compound & symmetry & case & measured & functional & remark & formation energy per atom [eV per atom] \\
\hline
wurtzite ZnO & P63mc & - & formation enthalpy -348.28 kJ/mol (zincite, 298 K) & PBE+D4 & doubtful: it includes the strain energy of another functional's geometry & -1.49 \\
YInSi2O7 & C2 & - & - & GGA-PBE & - & -2.75 \\
Al$_{4}$ZrBaSi$_{2}$Ge$_{2}$ & P2/m, monoclinic & - & - & GGA-PBE & - & -0.20 \\
Zn2SiGeN4 & Pc & - & - & PBE+D3(BJ) & doubtful: it includes the strain energy of another functional's geometry & -0.58 \\
intermetallic Pt$_{2}$Cd$_{3}$Ga & Pn-3m, cubic & - & - & GGA-PBEsol & - & -0.23 \\
tantalum niobium telluride TaNbTe$_{8}$ & P422, tetragonal & - & - & LDA & doubtful: it includes the strain energy of another functional's geometry & -0.30 \\
CuPN2 & I-42d & - & - & PET-OMAD-S (machine-learned potential) & - & -0.29 \\
intermetallic Hf$_{2}$RuNi & P4/mmm, tetragonal & - & - & GGA-PBE & - & -0.58 \\
tungsten molybdenum telluride WMoTe$_{4}$ & C2/m, monoclinic & - & - & PET-MAD-S 1.6 (machine-learned potential) & doubtful: it includes the strain energy of another functional's geometry & -0.19 \\
TiCs$_{2}$BrI$_{2}$Cl$_{3}$ & Cm, monoclinic & - & - & revTPSS & doubtful: it includes the strain energy of another functional's geometry & -1.61 \\
InSb$_{2}$Se$_{4}$Br & C2/m, monoclinic & 2D slab, 1 layer & - & LDA & doubtful: it includes the strain energy of another functional's geometry & -0.39 \\
Ga$_{2}$TeSe & P6$_{3}$mc, hexagonal & - & - & PBE+D3(BJ) & - & -0.41 \\
HgCdSTe & P3m1, trigonal & - & - & PET-MAD-S 1.6 (machine-learned potential) & - & -0.39 \\
intermetallic LaSnPb$_{2}$ & P4/mmm, tetragonal & - & - & r²SCAN & doubtful: it includes the strain energy of another functional's geometry & -0.56 \\
t-BaF$_{4}$Sn & - & - & - & SevenNet-0+D3(BJ) (machine-learned potential) & - & -3.13 \\
IrSi & P213 & - & IrSi (Pnma): formation enthalpy -133.89 kJ/mol, or -0.69383 eV/atom & r²SCAN & doubtful: it includes the strain energy of another functional's geometry & -0.60 \\
LiSbF$_{2}$Br$_{2}$ & Pmn2$_{1}$, orthorhombic & - & - & LDA & doubtful: it includes the strain energy of another functional's geometry & -1.92 \\
GaIn$_{5}$TeSe$_{5}$ & - & 2D slab & - & SevenNet-0 (machine-learned potential) & - & -0.51 \\
ferroelectric NbLiO$_{3}$ & - & - & formation enthalpy -1338 kJ/mol & LDA & doubtful: it includes the strain energy of another functional's geometry & -2.96 \\
Ga$_{4}$In$_{2}$AsSb$_{5}$ & Pm, monoclinic & - & - & PW91 & doubtful: it includes the strain energy of another functional's geometry & -0.14 \\
Bi3Sb3Se4Te5 & Cm & sheet, 1 layer & - & r2SCAN+D3(BJ)-ATM & doubtful: it includes the strain energy of another functional's geometry & -0.23 \\
galena (PbS) & Fm-3m & - & formation enthalpy -100.4 kJ/mol (298 K) & GGA-PBEsol & - & -0.56 \\
Pb$_{3}$Si$_{2}$GeCl$_{18}$ & R32, rhombohedral & - & - & MACE-MPA-0+D3(BJ) (machine-learned potential) & - & -1.20 \\
Zr$_{8}$C$_{3}$N$_{5}$ & Cmm2, orthorhombic & - & - & PET-OMAD-S (machine-learned potential) & - & -1.64 \\
Ge$_{5}$Si$_{2}$C & P3m1, trigonal & - & - & PET-OMAD-S (machine-learned potential) & - & 0.31 \\
magnesium tin bromide Mg$_{2}$SnBr$_{6}$ & C2/m, monoclinic & - & - & PBE+D3 & doubtful: it includes the strain energy of another functional's geometry & -1.46 \\
tetragonal scheelite BiVO4 & I41/a & - & - & GGA-PBEsol & - & -2.02 \\
NbSSe & P63mc & - & - & LDA & doubtful: it includes the strain energy of another functional's geometry & -1.07 \\
indium selenide InSe & R3m, rhombohedral & 2D slab, 1 layer & - & PBEsol+D3(BJ) & doubtful: it includes the strain energy of another functional's geometry & -0.32 \\
GaAl2N3 & Cm & - & - & LDA & doubtful: it includes the strain energy of another functional's geometry & -1.41 \\
Li8SnWO8 & P-1 & - & - & GGA-PBE & - & -1.92 \\
frohbergite (FeTe$_{2}$) & - & - & formation enthalpy -17.3 kcal/mol, or -0.25 eV/atom (ε, 298 K) & GGA-PBE & doubtful: it includes the strain energy of another functional's geometry & -0.11 \\